According to r2SCAN+U, calcium nickel molybdenum oxide (CaNiMoO6) (space group P-1, #2) has a volume of 12.5 Å³/atom.

At the r2SCAN+U level, BaNi(SeO4)2 (space group R-3, #148) shows a volume of 13.6 Å³/atom.

At the r2SCAN+U+rVV10 level, MnCrF7 (space group C2) shows a density of 3.97 g/cm³ and an energy above competing phases of -1 meV/atom.

According to r2SCAN, barium manganese aluminum nitride (Ba2MnAlN3) (space group P-1, #2) has a largest atomic moment of 3.34 μB, a magnetisation of 0.00 T and a lead of parallel spins over the best other order of -302 meV per magnetic atom.

According to r2SCAN, Ba2SbI (space group R-3m, #166) has a density of 4.68 g/cm³, an energy above competing phases of -31 meV/atom and a cohesive energy of 3.65 eV/atom.

According to r2SCAN, the (101) surface of allabogdanite (Fe2P) (space group Pnma, #62) has a surface energy of 1.75 J/m2.

At the r2SCAN+U level, MgFe2(CO3)4 (space group P-1, #2) shows a density of 3.30 g/cm³.

At the r2SCAN+U level, ordered In0.5Ga0.5VO3 (space group P-3m1, #164) shows a formation energy of -2.23 eV/atom.

According to r2SCAN+rVV10, lead titanium oxide (Pb3TiO6) (space group Cmc21, #36) has a density of 8.36 g/cm³, an energy above competing phases of 113 meV/atom and a cohesive energy of 4.90 eV/atom.

At the r2SCAN level, cobalt platinum nitride (Co12Pt4N3) (space group I4/mmm, #139) shows a volume of 11.1 Å³/atom.

According to r2SCAN, TaMo2N3 (space group C2/m) has a largest atomic moment of 0.80 μB, a magnetisation of 0.00 T, a size of the spin polarisation at Fermi level of 0.00 % and a lead of parallel spins over the best other order of -61.6 meV per magnetic atom.

At the r2SCAN level, magnesium aluminum selenide (MgAl2Se4) (space group I-4, #82) shows a shear modulus of 21 GPa and a Young's modulus of 54 GPa.